crystal & symmetry & case & theory & remark & effective mass of electrons [mₑ] \\
\hline
As3 B5 P1 Sb1 & R3m, rhombohedral & -0.5% equibiaxial strain in (0001) & DFT (r2SCAN) & - & 0.31 \\
Y$_{2}$Si$_{2}$O$_{7}$ (yttrium disilicate) & Fd$\bar{3}$m, cubic & - & mTASK & - & 1.41 \\
Cd3 Mg2 Se4 Te1 & R3m, rhombohedral & - & DFT (PBEsol) & doubtful: the gap is so narrow that the bands may be inverted & 0.09 \\
Ba1 Ca1 Mg4 P4 & Cmme, orthorhombic & - & DFT (PBEsol) & - & 0.27 \\
As1 H4 Rb1 & C2, monoclinic & - & DFT (PBEsol) & - & 0.44 \\
Sr3WO6 & C2/m & +2% biaxial strain in the (010) plane & MS2 & - & 0.96 \\
Ba1 K1 Sb1 & P$\bar{6}$2m, hexagonal & - & DFT (PBEsol) & - & 0.18 \\
H16 O4 P2 Sn6 & P$\bar{1}$, triclinic & -0.75% equibiaxial strain in (100) & optB88-vdW & - & 0.54 \\